Simulation summary

r2SCAN run on NiPd2 (Immm) finished: electrons per atom (filled shells, Ni 3d) = 8.7, band centre from the Fermi level (filled shells, Ni 3d) = -2.02 eV, electrons per atom (filled shells, Pd 4d) = 9.3, band centre from the Fermi level (filled shells, Pd 4d) = -2.95 eV
r2SCAN run on Hf2NbAu (P4/mmm) finished: nearest neighbours (Hf–Nb) = 2.92 Å, nearest neighbours (Hf–Au) = 2.96 Å
r2SCAN run on Ta2NbRh (Fm-3m) finished: electrons per atom (filled shells, Ta 5d) = 3.8, band centre from the Fermi level (filled shells, Ta 5d) = -2.70 eV, electrons per atom (filled shells, Nb 4d) = 4.6, band centre from the Fermi level (filled shells, Nb 4d) = -2.11 eV, electrons per atom (filled shells, Rh 4d) = 8.1, band centre from the Fermi level (filled shells, Rh 4d) = -3.75 eV
r2SCAN run on LaPtGe (P-6m2) finished: unscreened plasma energy of free electrons = 4.02 eV, least unscreened plasma energy over polarisations = 2.99 eV, lowest plasmon = 13.23 eV, plasmonic quality −ε1/ε2 at 633 nm = 0.58, sunlight absorbed by an opaque piece = 47 %, daylight through a 10 nm film = 52 %